formula & system & theory & remark & reaction energy per additional molecule as coverage goes from 2.09 to 2.61 nm⁻² (negative if favourable) [eV] \\
\hline
uncoated rutile-phase TiO$_2$(110) & ordered monolayer of the thiol C6HF5S (R-SH → RS* + H*, R = pentafluorophenyl, H* on a surface anion) & r2SCAN+rVV10 on rev-vdW-DF2 geometries & not checked against measurements; sensitive to the slab's thickness; a small difference, which magnifies errors & -0.3 \\